At the DFT-PBEsol level, the (100) YTaAl surface [P4/nmm, No. 129] (film 6.1 angstroms in thickness) shows a work function φ of 3.54 eV. According to DFT-HSE06, the (110) surface of WFePt2 [P4/mmm] (3.8 Å film) has a work function φ of 4.80 eV. According to DFT-r2SCAN, the (11-20) Mo₄InGeC₂ surface [P-6m2, No. 187] (film 7.8 angstroms in thickness) has a work function φ of 4.22 eV. According to DFT-r2SCAN, the (101) Zr₅Ti₄Ir₄ surface [I4/m, No. 87] (film 11.9 angstroms in thickness) has a work function φ of 3.58 eV. According to DFT-PBEsol, the (010) surface of Ti4Mo [P21/m] (4.4 Å film) has a work function φ of 3.91 eV. According to WC, a (100) film of Pd2Au2Bi (about 14 Å thick (on the ordered crystal's own axes), with Ag for the outermost Au) has a work function φ of 4.38 eV. At the DFT-r2SCAN level, the (110) Mg₄In₂N surface [I4₁/amd, No. 141] (film 6.2 angstroms in thickness) shows a work function φ of 3.81 eV. According to DFT-PBEsol, the (11-20) AuIn₂Sn₂Sb surface [R-3m, No. 166] (film 10.7 angstroms in thickness) has a work function φ of 4.19 eV. At the HSEsol level, the (100) surface of TiTa8 [I4/mmm] (19.6 Å film) shows a work function φ of 3.88 eV. According to DFT-HSE06, the (110) TiVCrMn surface [P4mm, No. 99] (film 10.2 angstroms in thickness) has a work function φ of 4.69 eV. At the HSE03 level, the (001) RuRh₅Al₆ surface [Immm, No. 71] (film 6.3 angstroms in thickness) (remark: doubtful) shows a work function φ of 4.68 eV. According to r2SCAN+SOC, the (001) Ag₂In surface [Cmcm, No. 63] (film 9.6 angstroms in thickness) has a work function φ of 4.36 eV. According to r2SCAN+SOC, a two-dimensional structure of ordered Hf₀.₇₅Ti₀.₂₅Bi [Pmmn, No. 59] (1 layer thick) has a work function φ of 4.43 eV. According to BEEF-vdW, the (100) HfZrTa₂Si₂ surface [I4mm, No. 107] (film 9.5 angstroms in thickness) has a work function φ of 4.25 eV. At the DFT-PBEsol level, the (11-20) surface of Hf4AlC2Se [P-6m2] (8.3 Å film) shows a work function φ of 3.43 eV. According to HISS+SOC, the (010) SrPt₂InSb surface [P2₁/m, No. 11] (film 9.0 angstroms in thickness) has a work function φ of 3.93 eV.